Simulation summary

| Crystal | Symmetry | Case | Theory | Remark | Result |
|---|---|---|---|---|---|
| In3Ga2AsSb4 | R3m | -2.25% uniaxial strain along [0001], other dimensions held | PET-OMAD-S (machine-learned potential) | - | energy relative to the unstrained cell 4.299 meV/atom; uniaxial stress, positive in tension -2.029 GPa |
| barium zinc silicide (BaZnSi₃) | I4mm, No. 107 | - | DFT-LDA | - | volume 20 Å³/atom |
| PtZn3 | P-6m2 | - | MACE-MPA-0 (machine-learned potential) | - | volume 15 Å³/atom |
| strontium nickel germanide (Sr₂NiGe) | R3m, No. 160 | - | r²SCAN | - | lattice constant a 4.222 Å; lattice constant c 24.62 Å; density 4.018 g/cm³; mean distance to the nearest neighbour 2.806 Å |
| Zn₄Mg₂S₅Te | P3, No. 143 | - | PET-MAD-S 1.6 (machine-learned potential) | - | elastic constant C44 22.09 GPa; Poisson's ratio (Hill average) 0.322; longitudinal speed of sound in a polycrystal 5.082 km/s; transverse speed of sound in a polycrystal 2.606 km/s; elastic Debye temperature 310.3 K |
| calcium copper gallium germanide (CaCu₂GaGe) | I4mm, No. 107 | - | r²SCAN | - | phonon-limited resistivity at 300 K 17 μΩ cm |
| magnesium silver tin sulfide (MgAg₂SnS₄) | I4̄2m, No. 121 | - | HSEsol | - | calculated smallest direct gap 1.549 eV |
| Ga₂MgSe₂Te₂ | P1, No. 1 | - | HSE | - | calculated band gap 2.4 eV |
| intermetallic Pt₃Pd₅ | R3̄m, No. 166 | lattice parameters set to Pt₃Ag₅ values | r²SCAN | - | mean distance to the nearest neighbour 2.822 Å; mean distance from the Pd site to its 12 nearest neighbours 2.846 Å |
| CdBi4Sb4Se | R3m | - | HSE | doubtful | calculated smallest direct gap 0.486 eV |
| tungsten aluminum nitride (W₅AlN₆) | P3m1, No. 156 | - | PET-OMat-S (machine-learned potential) | - | shear modulus (Hill average) 84.48 GPa; Young's modulus (Hill average) 230.0 GPa; elastic constant C11 371.5 GPa; elastic constant C12 220.5 GPa; elastic constant C13 188.3 GPa; elastic constant C33 586.4 GPa |
| rhodium platinum arsenide (RhPtAs) | F4̄3m, No. 216 | - | GGA-PBEsol | - | lowest optical phonon at the zone centre (negative if imaginary) 165.6 cm⁻¹ |
| ordered MgSn₀.₇₅Ge₀.₂₅N₂ | P1, No. 1 | - | r²SCAN | - | hole mass (harmonic mean over directions) 0.532 m_e; highest zone-centre vibration of the computed cell 711.2 cm⁻¹; energy of mixing from MgGeN2 and MgSnN2 in the Pna21 structure 9.768 meV/atom |
| Al5P4As | I-4m2 | at 3 GPa | revTPSS | - | volume 20 Å³/atom |
| GeSb₄Se₇ | P3̄m1, No. 164 | +3% [11̄00]/[0001] shear strain | optPBE-vdW | - | lowest optical phonon at the zone centre (negative if imaginary) 11.88 cm⁻¹ |
| Ta2Cu | I4/mcm | - | GGA-PBEsol | - | lowest optical phonon at the zone centre (negative if imaginary) 81.07 cm⁻¹; resistivity from phonons at 300 K (in the basal plane) 44.07 μΩ cm; resistivity from phonons at 300 K (along c) 37.14 μΩ cm; electron-phonon coupling constant λ 0.476; electrons' mean free path at 300 K 3.737 nm |